{"formula": "Si(100)-(2×1), with one H on each dimer atom", "case": "reaction Si-H* + Ir(acac)3 → Si-Ir(acac)2* + Hacac (ligand exchange on a hydrogen-ended surface), 1.18 nm² cell", "xc": "HSE06-D3(BJ)//r2SCAN+rVV10 with a ωB97M-V cluster correction", "remark": "not checked against measurements; crowded by its periodic images", "activation barrier (from the adsorbed state) [eV]": 1.83, "reverse barrier (from the adsorbed products) [eV]": 1.43, "overall barrier (largest rise from any state to a later one, desorption included) [eV]": 1.83}
{"formula": "α-cristobalite SiO2(101) with 4.9 single silanols per nm²", "case": "reaction O-AlMeCl* + H2O → O-AlCl(OH)* + CH4 (co-reactant's ligand exchange; following O-H* + AlMe2Cl → O-AlMeCl* + CH4; the grafted Al is bonded to one O and one OH of the surface), 1.63 nm² cell", "xc": "ωB97M-V//r2SCAN+rVV10 with a CCSD(T) cluster correction", "remark": "r2SCAN+rVV10 missed its lab check on barriers", "activation barrier (from the adsorbed state) [eV]": 1.36, "transition-state energy (relative to the separated reactants) [eV]": 0.33, "reverse barrier (from the adsorbed products) [eV]": 1.96}